Crystal & Symmetry & Theory & Lowest non-acoustic phonon frequency at Γ using the PBEsol functional (negative values denote imaginary modes) [1/cm] & PBEsol wavenumber of the highest mode at q = 0 with no LO-TO correction [1/cm] & min ω$_{ph}$(q) over cell-doubling q (PBEsol, < 0 if imaginary) [1/cm] & Highest phonon frequency calculated with PBEsol [1/cm] \\
\hline
Li2UF6 & P321 & PBEsol, harmonic & 119 & 474 & 36 & 483 \\